r2SCAN meta-GGA run on CoPdNi2 (I-4m2) finished: magnetization M = 0.92 Bohr magnetons per atom
vdW-DF-cx run on Ni4Cu (I4/m) finished: magnetization M = 0.41 Bohr magnetons per atom
r2SCAN meta-GGA run on SrMoF6 (I4/m) finished: magnetization M = 0.25 Bohr magnetons per atom
TM run on ErFe2B2 (I4/mmm) finished: magnetization M = 0.87 Bohr magnetons per atom
r²SCAN+rVV10 run on FeBi2HfO6 (iron bismuth hafnium oxide) (P21/c), (010) face, 12.0 Å film finished: magnetization M = 0.40 Bohr magnetons per atom
rev-vdW-DF2 run on MnPtSe2S2 (P2/m) (remark: not the ground state) finished: magnetization M = 0.46 Bohr magnetons per atom
DFT (PBEsol) run on (110)-oriented intermetallic SmRh surface (Pm-3m), 7.2 Å film finished: magnetization M = 2.73 Bohr magnetons per atom
r2SCAN meta-GGA run on Co2Ge3O8 (C2/m) finished: magnetization M = 0.46 Bohr magnetons per atom
r2SCAN meta-GGA run on BaCa2RuFe2O9 (P3m1) finished: magnetization M = 0.76 Bohr magnetons per atom
vdW-DF-cx run on In2V2O7 (indium vanadium oxide) (C2/m), (110) face, 15.4 Å film finished: magnetization M = 0.06 Bohr magnetons per atom
DFT (PBEsol) run on GdPtSi, (110) film, about 7 Å thick finished: magnetization M = 2.37 Bohr magnetons per atom
DFT (PBEsol) run on intermetallic V2WFe4Ga (Pmmm) finished: magnetization M = 0.29 Bohr magnetons per atom